First-principles data

Cu (111), bare, inhibitor layer of 1,3-dimethylimidazol-2-ylidene (bound by IMe → C5H7N2* + ½ H2), 0.7 molecules per nm² in a 1.48 nm² surface cell; r2SCAN+rVV10; average length of the C–Cu bonds anchoring the molecules to the surface 1.96 Å; mean charge of a molecule's largest adsorbed fragment from Bader analysis -0.19 e; change in cell dipole moment relative to the uninhibited surface, positive with the positive end outward 0.92 e Å